Q: What does WC give for the CuNi2Co (110) surface (Pmm2) (6.0 Å thick)?
A: The density of states within about 0.2 eV of the Fermi level is 1.246 states/eV per atom, the spin polarisation near the Fermi level is -73.11 % and the largest spin moment on one atom is 1.773 μB.

Task: estimate the DFT (r2SCAN) result for TiGeSi (C2/c).
Answer: density of states within about 0.2 eV of the Fermi level 0.331 states/eV per atom